Computed values

NbC(100)/ML arsenene contact by r²SCAN+rVV10 => unrelaxed work of separation 0.857 J/m², spacing 2.799 Å, work function of the contact 3.721 eV, change of vacuum level on adding the sheet 0.190 eV